gas-phase transition state leading from Ru(CH$_2$CHCH$_2$)$_2$ and N$_2$H$_4$ to the oxidative-addition product Ru(CH$_2$CHCH$_2$)$_2$(NH$_2$)$_2$, step 2 of 2 on the singlet surface; ωB97X-D3(BJ) (remark: spin-contaminated); length of the N-N bond cleaved in the reaction 1.91 Å; Mayer bond order of the nitrogen–nitrogen bond that breaks during the reaction 0.59; Ru–N distance for the shorter bond formed in the reaction 1.98 Å; bond order from Mayer analysis of the shorter Ru–N bond formed on going from reactants to products 0.69; Ru–N distance for the longer bond formed in the reaction 2.23 Å; Ru-N Mayer index, longer of the reaction's new bonds 0.46
gas-phase reaction of IrCl3 with N2H4 giving the oxidative-addition product Ir(NH2)2Cl3; ωB97X-D3(BJ); N–N distance of the broken bond in the product 3.13 Å; MBO(N···N) in the product, broken bond 0.16; length of the shorter newly formed Ir–N bond in the product 1.81 Å; Mayer bond index of the shorter new Ir–N bond in the product 1.33; product Ir-N bond length, longer new bond 1.82 Å; Mayer bond index of the longer new Ir–N bond in the product 1.33